## corundum-type Ti2O3 (space group R-3c), Li substituting for Ti, 1 in 16
r²SCAN results
density of states within about 0.4 eV of the Fermi level: 0.402 states/eV per atom

## Ti6MnIn2 (space group #189)
r²SCAN results
density of states within about 0.4 eV of the Fermi level: 1.026 states/eV per atom

## SnSi3C2Ge2 (space group Pm), neutral Si vacancy (site 5 of 6), 32-atom cell
HSE results
density of states within about 0.4 eV of the Fermi level: 0.165 states/eV per atom

## YPd2Sn (space group #194), Sn(Pd)⁰, 32-atom supercell
GGA-PBEsol results
density of states within about 0.4 eV of the Fermi level: 0.481 states/eV per atom

## YRh4Ge2 (space group #136), Pt(Rh), 1 of 16 replaced
GGA-PBEsol results
density of states within about 0.4 eV of the Fermi level: 0.656 states/eV per atom

## Nb5W3 (space group #123), V(Nb)⁰ (site 1 of 3), 32-atom supercell
r²SCAN+SOC results
density of states within about 0.4 eV of the Fermi level: 0.954 states/eV per atom

## Heusler ScPd2Al, Si(Al), 1 of 8 replaced
r²SCAN+SOC results
density of states within about 0.4 eV of the Fermi level: 0.466 states/eV per atom

## Ti2Cu3Si (space group #194)
r²SCAN results
density of states within about 0.4 eV of the Fermi level: 0.506 states/eV per atom
spin polarisation near the Fermi level: 11.25 %
shear modulus (Hill average): 94.43 GPa
Young's modulus (Hill average): 236.7 GPa
elastic constant C11: 289.9 GPa
elastic constant C12: 101.3 GPa

## Y3GeC(100) surface (space group #63), thickness t = 5.5 Å
GGA-PBEsol results
density of states within about 0.4 eV of the Fermi level: 0.797 states/eV per atom

## half-Heusler MgNiSb, Cd(Mg), Cd doping level: 12.5%
r²SCAN+SOC results
density of states within about 0.4 eV of the Fermi level: 0.460 states/eV per atom

## ordered Ba1.5Ca0.5CoNaN (space group #69)
AM05 results
density of states within about 0.4 eV of the Fermi level: 0.595 states/eV per atom

## Co7Ge2Si2 (space group #187)
r²SCAN results
density of states within about 0.4 eV of the Fermi level: 0.749 states/eV per atom
spin polarisation near the Fermi level: -43.76 %
largest spin moment on one atom: 1.826 μB